DFT results

Ti2AlC (space group #160) | r2SCAN+D3(BJ) | density of states N(E) averaged over approximately EF ± 0.4 eV: 0.389 states/eV per atom
Zn3Al (space group #2) | HISS | density of states N(E) averaged over approximately EF ± 0.4 eV: 0.241 states/eV per atom
Hg3Mn3Se4Te2 (space group #156) | r²SCAN (remark: not the ground state) | density of states N(E) averaged over approximately EF ± 0.4 eV: 0.049 states/eV per atom | spin polarization ratio near the Fermi energy: 60.98 % | maximum spin magnetic moment on a single atom: 4.526 μ_B
Zr6AgIn (space group #200) | GGA-PBEsol | density of states N(E) averaged over approximately EF ± 0.4 eV: 0.959 states/eV per atom | shear modulus (VRH average): 55.54 GPa | polycrystalline Young's modulus (Hill): 142.6 GPa | C11: 212.9 GPa | C12: 58.65 GPa | C44: 44.49 GPa
Nb2MoPt (space group #71) | GGA-PBEsol | density of states N(E) averaged over approximately EF ± 0.4 eV: 1.073 states/eV per atom
La2Co4SbAs3 (space group #38) | r2SCAN+rVV10 | density of states N(E) averaged over approximately EF ± 0.4 eV: 0.479 states/eV per atom | spin polarization ratio near the Fermi energy: -6.80 % | maximum spin magnetic moment on a single atom: 1.031 μ_B | mixing enthalpy with respect to I4/mmm LaCo2As2 and I4/mmm LaCo2Sb2: 12.92 meV/atom
CaMg2La (space group #71) | DFT-LDA | density of states N(E) averaged over approximately EF ± 0.4 eV: 0.957 states/eV per atom
FeCoGe4 (space group #65) | r²SCAN | density of states N(E) averaged over approximately EF ± 0.4 eV: 0.242 states/eV per atom | spin polarization ratio near the Fermi energy: 66.41 % | maximum spin magnetic moment on a single atom: 0.824 μ_B
rock-salt TaC (space group Fm-3m) | HSE | density of states N(E) averaged over approximately EF ± 0.4 eV: 0.239 states/eV per atom
MnP-type PtGe (space group Pnma) | r²SCAN | density of states N(E) averaged over approximately EF ± 0.4 eV: 0.255 states/eV per atom | highest zone-center phonon frequency of the computed cell: 250.7 cm⁻¹
Ti2Nb2SeS (space group #74), shear strain of +3.38% between the [010] and [001] directions | optB88-vdW | density of states N(E) averaged over approximately EF ± 0.4 eV: 0.683 states/eV per atom | E_strain: 1.817 meV/atom | tangential stress: 0.916 GPa
Ta2Mn (space group I4/mcm) | DFT-LDA | density of states N(E) averaged over approximately EF ± 0.4 eV: 1.308 states/eV per atom | maximum spin magnetic moment on a single atom: 0.000 μ_B
PbSi2 (space group #10), constrained to the SnSi2 lattice | r²SCAN | density of states N(E) averaged over approximately EF ± 0.4 eV: 0.138 states/eV per atom
fluorite-type NiSi2 | GGA-PBEsol | density of states N(E) averaged over approximately EF ± 0.4 eV: 0.276 states/eV per atom
Ti2NbCoIr2Al6 (space group Amm2) | SCAN | density of states N(E) averaged over approximately EF ± 0.4 eV: 0.466 states/eV per atom
CoAgTe4 (space group #10) | r²SCAN | density of states N(E) averaged over approximately EF ± 0.4 eV: 0.406 states/eV per atom | highest zone-center phonon frequency of the computed cell: 238.2 cm⁻¹
Ag4Sn (space group #87) | r2SCAN-L | density of states N(E) averaged over approximately EF ± 0.4 eV: 0.280 states/eV per atom
IrRhPt10 (space group #139) | HSE | density of states N(E) averaged over approximately EF ± 0.4 eV: 1.109 states/eV per atom | mixing enthalpy with respect to P4/mmm RhPt5 and P4/mmm IrPt5: -2.839 meV/atom
TiPd3Si8 (space group #221) | MS-B86bl | density of states N(E) averaged over approximately EF ± 0.4 eV: 0.361 states/eV per atom
Pd3AlGa2O6 (space group #12) | HSE | density of states N(E) averaged over approximately EF ± 0.4 eV: 0.079 states/eV per atom | mixing enthalpy with respect to R-3m PdGaO2 and R-3m PdAlO2: 4.251 meV/atom
MnMo2Al3 (space group #65) | GGA-PBEsol (remark: not the ground state) | density of states N(E) averaged over approximately EF ± 0.4 eV: 0.762 states/eV per atom | shear modulus (VRH average): 71.54 GPa | polycrystalline Young's modulus (Hill): 187.6 GPa | highest zone-center phonon frequency of the computed cell: 365.9 cm⁻¹ | maximum spin magnetic moment on a single atom: 1.993 μ_B | polycrystalline Poisson's ratio ν (Hill average): 0.311
SnCSi3 (space group Cm) | LAK | density of states N(E) averaged over approximately EF ± 0.4 eV: 0.087 states/eV per atom
monoclinic Nb6C5 | HSE | density of states N(E) averaged over approximately EF ± 0.4 eV: 0.291 states/eV per atom
Sb2AsP9 (space group P1) | rVV10 | density of states N(E) averaged over approximately EF ± 0.4 eV: 0.217 states/eV per atom
Zr3Ti2Cu (space group #123) | DFT-LDA | density of states N(E) averaged over approximately EF ± 0.4 eV: 1.232 states/eV per atom
ordered Ta0.5Nb1.5Se (space group #99) | optB88-vdW | density of states N(E) averaged over approximately EF ± 0.4 eV: 0.593 states/eV per atom
SrCaRu2SiGe (space group P4mm) | GGA-PBEsol | density of states N(E) averaged over approximately EF ± 0.4 eV: 0.448 states/eV per atom | highest zone-center phonon frequency of the computed cell: 371.6 cm⁻¹ | mixing enthalpy with respect to P4mm SrCaRu2Ge2 and P4mm SrCaRu2Si2: -4.366 meV/atom
SrGe2P2 (space group #12) | r²SCAN | density of states N(E) averaged over approximately EF ± 0.4 eV: 0.076 states/eV per atom
La2Co4Si3Ge (space group Amm2) | r²SCAN | density of states N(E) averaged over approximately EF ± 0.4 eV: 0.693 states/eV per atom | highest zone-center phonon frequency of the computed cell: 382.0 cm⁻¹ | mixing enthalpy with respect to I4/mmm LaCo2Ge2 and I4/mmm LaCo2Si2: -0.871 meV/atom
SrMgAuSiGe (space group #20) | r²SCAN | density of states N(E) averaged over approximately EF ± 0.4 eV: 0.226 states/eV per atom | highest zone-center phonon frequency of the computed cell: 350.3 cm⁻¹ | mixing enthalpy with respect to I-4m2 SrMgAuSi2 and I-4m2 SrMgAuGe2: -2.411 meV/atom
Sr4Mn4Sn3Ge (space group #107) | GGA-PBEsol (remark: not the ground state) | density of states N(E) averaged over approximately EF ± 0.4 eV: 0.832 states/eV per atom | spin polarization ratio near the Fermi energy: -21.02 % | shear modulus (VRH average): 23.73 GPa | polycrystalline Young's modulus (Hill): 59.73 GPa | highest zone-center phonon frequency of the computed cell: 215.2 cm⁻¹ | maximum spin magnetic moment on a single atom: 3.467 μ_B
PtIn2 (space group #225) | GGA-PBEsol (remark: doubtful) | density of states N(E) averaged over approximately EF ± 0.4 eV: 0.347 states/eV per atom